First-principles data

C16H20Co3N14O12 (space group P-1) was studied in r²SCAN+rVV10, where its bulk modulus B equals 24 GPa.
Hf3MoMn8 (space group P1) was studied in r2SCAN meta-GGA, where its bulk modulus B equals 91 GPa.
Ag4Cu6F19 (space group I23) was studied in r2SCAN meta-GGA, where its bulk modulus B equals 56 GPa.
Within r²SCAN+U, ZnFe(O2)F5 (space group Imma) is found to have a bulk modulus B of 36 GPa.